Computed values

| Formula | Symmetry | Case | Functional | Remark | γ_surf [J/m2] |
|---|---|---|---|---|---|
| γ′-Co3Ti | - | (111)-oriented surface, 8.2-Å-thick slab | MEAM (force field) | - | 2.34 |
| intermetallic CaMg2 | #194 | (10-10)-oriented surface, 16.2-Å-thick slab | r²SCAN | - | 0.69 |
| tantalum vanadium carbide (Ta2VC3) | #71 | (001)-oriented surface, 4.6-Å-thick slab | PET-OMat-S (machine-learned potential) | - | 3.09 |
| manganese cobalt boride (MnCoB4) | #25 | (110)-oriented surface, 9.4-Å-thick slab | GGA-PBEsol | - | 2.65 |
| TiGeO4 | Cmmm | (010) surface, 9.8 Å film | vdW-DF2 | doubtful: it includes the strain energy of another functional's geometry | 1.11 |
| zirconium titanium silicide (ZrTiSi2) | #26 | (010)-oriented surface, 10.3-Å-thick slab | PET-OMat-S (machine-learned potential) | - | 2.13 |
| hexagonal La2O2S | P-3m1 | (11-20) surface, 6.0 Å film | GGA-PBEsol | - | 1.00 |
| intermetallic LiBi | #123 | (110)-oriented surface, 9.4-Å-thick slab | CHGNet 0.3.0 (machine-learned potential) | - | 0.11 |
| CaCO | I4mm | (100) surface, 5.4 Å film | MACE-MPA-0 (machine-learned potential) | - | 0.94 |
| CsRbH2 | R-3m | (11-20) surface, 6.6 Å film | WC | doubtful: it includes the strain energy of another functional's geometry | 0.24 |
| lithium iron zinc arsenide (LiFe2ZnAs2) | #51 | (110)-oriented surface, 3.8-Å-thick slab | MACE-MPA-0 (machine-learned potential) | - | 0.97 |
| Pb5S4Te | #166 | (11-20)-oriented surface, 8.6-Å-thick slab | PET-OMat-S (machine-learned potential) | - | 0.22 |